First-principles data

rev-vdW-DF2 predicts that a 5-atom Ti cluster on bare Si(100), with buckled dimers (p(2×2)) (lowest form found, unreacted with the surface) (remark: the same calculation in r2SCAN+rVV10 missed its lab check; an atom lies within the surface; a larger cell may hold a lower, longer shape; rests on an intact structure that is metastable against reacting with the surface; the flat form isn't level) has a binding energy per atom against isolated adatoms (positive if bound) of -0.09 eV, an energy per atom relative to the bulk metal of 0.06 eV, a binding energy per atom against free atoms (positive if bound) of 5.32 eV and an energy to split into adsorbed clusters of 3 and 2 atoms of 1.15 eV.
PBEsol predicts that a 4-atom Pd cluster on TiN(111) terminated by a complete NH layer at the positions of the next N layer (most stable configuration found, no reaction with the surface) (remark: the same calculation in r2SCAN+rVV10 missed its lab check; an idealized termination) has a binding energy per atom against isolated adatoms (positive if bound) of 0.89 eV, an energy to detach one atom as an isolated adatom of 1.77 eV, an energy per atom relative to the bulk metal of 1.97 eV, a binding energy per atom against free atoms (positive if bound) of 2.47 eV and an energy to split into adsorbed clusters of 2 and 2 atoms of 2.39 eV.
PBEsol gives a 4-atom Mn cluster on monolayer WS2 (lowest form found, unreacted with the surface) (remark: the same calculation in r2SCAN+rVV10 missed its lab check) a binding energy per atom against isolated adatoms (positive if bound) of 1.12 eV, an energy to detach one atom as an isolated adatom of 1.47 eV and a binding energy per atom against free atoms (positive if bound) of 2.14 eV.
rev-vdW-DF2 predicts that Mo_4 cluster supported on a MoS₂ monolayer (most stable configuration found, no reaction with the surface) (remark: the same calculation in r2SCAN+rVV10 missed its lab check; rests on an intact structure that is metastable against reacting with the surface) has a binding energy per atom against isolated adatoms (positive if bound) of 2.22 eV, an energy to detach one atom as an isolated adatom of 3.55 eV, an energy per atom relative to the bulk metal of 2.84 eV, a binding energy per atom against free atoms (positive if bound) of 3.92 eV and an energy to split into adsorbed clusters of 2 and 2 atoms of 3.69 eV.
r²SCAN+rVV10 gives a 3-atom Cu cluster on α-cristobalite SiO2(101) with 4.9 F per nm² (lowest form found, unreacted with the surface) (remark: this method missed its lab check) a binding energy per atom against isolated adatoms (positive if bound) of 1.36 eV, an energy to detach one atom as an isolated adatom of 1.62 eV, an energy per atom relative to the bulk metal of 2.55 eV and a binding energy per atom against free atoms (positive if bound) of 1.59 eV.
r²SCAN+rVV10 gives a 3-atom Rh cluster on bare α-MoO3(010) (lowest form found, unreacted with the surface) (remark: this method missed its lab check) a binding energy per atom against isolated adatoms (positive if bound) of 0.25 eV, an energy per atom relative to the bulk metal of 2.05 eV and a binding energy per atom against free atoms (positive if bound) of 3.74 eV.
PBEsol gives the Cu cluster of 4 atoms on the hydroxylated α-Al₂O₃(0001) surface, with 15.3 bridging OH per nm² (most stable configuration found, no reaction with the surface) (remark: the same calculation in r2SCAN+rVV10 missed its lab check) a binding energy per atom against isolated adatoms (positive if bound) of 1.31 eV, an energy to detach one atom as an isolated adatom of 2.13 eV, an energy per atom relative to the bulk metal of 1.83 eV, a binding energy per atom against free atoms (positive if bound) of 2.24 eV and an energy to split into adsorbed clusters of 2 and 2 atoms of 1.22 eV.
r²SCAN+rVV10 gives Rh3 cluster adsorbed on the bare theta-TaN(0001) surface with Ta termination (most stable configuration found, no reaction with the surface) (remark: this method missed its lab check; the program warned about an electronic state; the slab's magnetism may be an artefact) a binding energy per atom against isolated adatoms (positive if bound) of -0.04 eV, an energy to detach one atom as an isolated adatom of 0.02 eV, an energy per atom relative to the bulk metal of -0.92 eV and a binding energy per atom against free atoms (positive if bound) of 6.71 eV.
r²SCAN+rVV10 gives Ag_2 cluster on the clean GaN(101̄0) surface (most stable configuration found, no reaction with the surface) (remark: this method missed its lab check) a binding energy per atom against isolated adatoms (positive if bound) of 0.51 eV, an energy to detach one atom as an isolated adatom of 1.03 eV, an energy per atom relative to the bulk metal of 0.96 eV and a binding energy per atom against free atoms (positive if bound) of 2.21 eV.
PBEsol predicts that the m-HfO₂(1̄11)-supported Ag_5 cluster (bare support) (most stable configuration found, no reaction with the surface) (remark: the same calculation in r2SCAN+rVV10 missed its lab check) has a binding energy per atom against isolated adatoms (positive if bound) of 1.12 eV, an energy to detach one atom as an isolated adatom of 1.16 eV, an energy per atom relative to the bulk metal of 1.20 eV, a binding energy per atom against free atoms (positive if bound) of 1.89 eV and an energy to split into adsorbed clusters of 3 and 2 atoms of 0.96 eV.
PBEsol gives Pt_2 on unpassivated Ge(100) p(2×2) (buckled-dimer reconstruction) (lowest-energy motif found, surface reactions not excluded) (remark: the same calculation in r2SCAN+rVV10 missed its lab check; an atom lies within the surface; may include a change of the surface itself; it reacts with the surface, and a lower structure may well be missing) a binding energy per atom against isolated adatoms (positive if bound) of 0.49 eV.
HSE06+D3(BJ)//r²SCAN+rVV10 predicts that a 2-atom titanium cluster on the bare (0001) face of β-Si₃N₄ (lowest-energy motif found, surface reactions not excluded) (remark: the same calculation in r2SCAN+rVV10 missed its lab check; it reacts with the surface, and a lower structure may well be missing; the surface is metastable, as it has a lower form) has a binding energy per atom against isolated adatoms (positive if bound) of -0.07 eV and a binding energy per atom against free atoms (positive if bound) of 6.27 eV.